Calculated properties

clean (100) surface of TiN, tricarbonyl(2,3-dimethylbutadiene)ruthenium adsorbed on a full inhibitor layer of pyridine (bound by pyridine → C5H4N* + ½ H2; 4.5 per nm²), less one molecule per cell,, 10 Pa gas pressure, 1.78 nm² cell
functional: transition-state theory on rev-vdW-DF2//r2SCAN+rVV10
remark: not checked against measurements; its electronic state is in doubt; with estimated vibrations
base-10 logarithm of the equilibrium fractional coverage of the intact adsorbate at 250 °C, without reactions: -11.5

indium gallium oxide (amorphous, 3 In per 1 Ga), O atom (bonded to 4 In at 2.11 to 2.34 Å), defect-free, melt-quenched sample 4
functional: HSE06 on r2SCAN geometries
remark: such values missed their lab check; a learned potential made the glass
¹⁷O quadrupolar coupling constant C_Q: 3.15 MHz

bilayer of α-In2Se3-type In2S3 (fourfold side down) in AbBcA CaAbC stacking, stacking written from the bottom layer up, anion sites capitalized
functional: HSE06 on r2SCAN+rVV10 geometries
remark: not checked against measurements; a layer's own planes slip at some shifts, so it may keep its form only by symmetry
top of the valence band at 0.25 of the distance from Γ to M referred to the vacuum level above: -7.747 eV
contribution of layer 1 from the bottom to the valence band maximum: 0.00 %
contribution of layer 2 from the bottom to the valence band maximum: 100 %
conduction band edge at Γ with respect to the vacuum level above the slab: -7.338 eV
CBM weight on layer 1 from the bottom: 97 %
CBM weight on layer 2 from the bottom: 3 %

hexagonal vanadium nitride VN (P-6m2, No. 187), Cu substituting for vanadium
functional: PBEsol on r2SCAN geometries
remark: not checked against measurements
heat of solution of copper (references: bulk Cu and bulk V): 4.73 eV

the reaction CH2CHC* + O* → CHCHC* + OH* on Ir(111)
functional: RPBE//rev-vdW-DF2
remark: not checked against measurements
reaction energy with each species adsorbed separately: 0.40 eV

cubic intermetallic RuAl (Pm-3m, No. 221), W substituting for Ru, rich limits from the elemental reference phases or the onset of spontaneous vacancy formation, neglecting secondary compound phases
functional: optB86b-vdW on r2SCAN geometries
remark: not checked against measurements
E<sub>sol</sub>(W), Ru-rich, μ_W = E<sub>bulk</sub>(W): 1.40 eV
E<sub>sol</sub>(W), Al-rich, μ_W = E<sub>bulk</sub>(W): 0.14 eV

reaction SiF(NCO)(g) → Si(NCO)(g) + F(g)
functional: ωB97M-V//ωB97X-D3(BJ)
remark: not checked against measurements
D_0: 6.39 eV

the gas-phase ligand exchange Ni(CH2CHCH2)Cp + SiH2Cl2 → NiCpCl + SiH2ClCH2CHCH2
functional: transition-state theory with Eckart tunneling on ωB97M-V//ωB97X-D3(BJ)
remark: not checked against measurements; needs a change of spin, so may be far slower
triplet-channel log₁₀[k<sub>∞</sub>(100 °C)/(cm³ molecule⁻¹ s⁻¹)]: -26.1
triplet-channel log₁₀[k<sub>∞</sub>(200 °C)/(cm³ molecule⁻¹ s⁻¹)]: -23.6
triplet-channel log₁₀[k<sub>∞</sub>(300 °C)/(cm³ molecule⁻¹ s⁻¹)]: -22.0
triplet-channel log₁₀[k<sub>∞</sub>(400 °C)/(cm³ molecule⁻¹ s⁻¹)]: -20.8